DFT results

CsMgP [P4/nmm]
functional: r²SCAN
shear modulus of elasticity: 18 GPa
Young's modulus E: 43 GPa